First-principles data

| formula | symmetry | method | result | measured |
|---|---|---|---|---|
| C21H18Si | P-1 | r2SCAN+rVV10 | d_NN(C–H) 1.06 Å; distance between nearest carbon atoms 1.21 Å; d_NN(Si–C) 1.87 Å | - |
| AsBaPd2 | I4_1/amd, tetragonal | r2SCAN+rVV10 | formation enthalpy -0.7 eV per atom | - |
| BrCl2Fe | Imma, orthorhombic | r2SCAN+U+rVV10 shifted to the HSE06 gap | refractive index along the a axis at 589 nm 2.81; n_b(589 nm) 2.01; real part of the refractive index for E ∥ c at 589 nm 1.96 | - |
| F6NiRb2Zn | Fm-3m, cubic | HSE06 | magnitude of the largest Ni magnetic moment within atomic spheres 1.77 Bohr magnetons | - |
| MgO6Pb2U | P2_1/c, monoclinic | r²SCAN | CBM effective mass 11.00 mₑ | - |
| Sc5Hf2Zr5 | P-1 | r²SCAN | N(E_F) 1.14 per eV per atom | - |
| K3Mg2Se6U | C2/m, monoclinic | r2SCAN+rVV10 | electron effective mass for density of states calculations 8.2 mₑ; N_C (300 K) 5.9e+20 cm⁻³; energy separation to the next conduction band of the same spin 0.01 eV; m_h* (DOS) 23 mₑ; 300 K effective density of valence-band states N_V 2.8e+21 cm⁻³; spacing between the uppermost valence band and the next one of like spin 0.12 eV | - |
| Sr6RhGa2 | P-62m | r²SCAN | average atomic basin volume of strontium from Bader analysis 24.7 Å^3; average atomic basin volume of rhodium from Bader analysis 49.9 Å^3; average atomic basin volume of gallium from Bader analysis 54.6 Å^3 | - |
| GdMoO5 | P2_1/c, monoclinic | r²SCAN | net spin moment 0.0 μB per atom | - |
| CrIrRh2 | P4/mmm, tetragonal | r²SCAN | volume per atom 14 Å3/atom | - |
| YOF (yttrium oxide fluoride) | Pnma, orthorhombic | r2SCAN shifted to the HSE06 gap | refractive index along the a axis at 589 nm 1.72; n_b(589 nm) 1.78; real part of the refractive index for E ∥ c at 589 nm 1.80 | YOF (orthorhombic): refractive index = 1.76 (at 589 nm) |
| Ac2Ta2O7Cl2 | C2/m | r²SCAN | mean atoms-in-molecules (AIM) charge on Ac 2.31 e; mean atoms-in-molecules (AIM) charge on Ta 3.01 e; mean atoms-in-molecules (AIM) charge on O -1.30 e; mean atoms-in-molecules (AIM) charge on Cl -0.77 e | - |